thorium magnesium iridium hydride ThMgIr2H6 (#166)
functional: r2SCAN
per-atom electron population of the occupied H(1s) states: 1.2
H 1s-band center vs. VBM (occupied states): -6.02 eV

strontium scandium iridium oxide Sr3ScIrO6 (#167)
functional: r2SCAN
EFG tensor eigenvalue Vzz for Sr: 4.22 ×10²¹ V/m²
strontium electric field gradient (EFG) asymmetry parameter: 0.53
magnitude of the Sr quadrupole coupling constant: 31.1 MHz
frequency of the uppermost Sr NQR line: 5.07 MHz
EFG tensor eigenvalue Vzz for Sc: -5.64 ×10²¹ V/m²
scandium electric field gradient (EFG) asymmetry parameter: 0.00

PbRhH2F8 (#12)
functional: HSE06
calculated Eg (direct): 1.91 eV

lithium cadmium iron chloride Li2CdFeCl6 (#1)
functional: HSE06
calculated energy gap: 3.79 eV

Ca2CoNpO6 (P21/c)
functional: HSE06
calculated Eg (direct): 3.32 eV

Sm2CoPdO6 (P21/c)
functional: r2SCAN+U
remark: 4f levels left out
convex hull distance ΔE_hull: 0.0 meV atom⁻¹
volumetric mass density: 7.88 g/cm³
total mag. moment w/o 4f contribution: 0.00 μB per formula unit

C8H8ClNO6 (P-1)
functional: r2SCAN + spin-orbit coupling
valence-band spin-splitting energy: 0.00 meV
coefficient α of the SOC-induced valence-band spin splitting: 0.00 eV Å
conduction-electron spin splitting: 0.00 meV
conduction band spin splitting parameter αc: 0.00 eV Å

Sc6NiZn5 (Cmmm)
functional: r2SCAN
mean atoms-in-molecules (AIM) charge on Sc: 1.46 e
mean atoms-in-molecules (AIM) charge on Ni: -1.84 e
mean atoms-in-molecules (AIM) charge on Zn: -1.38 e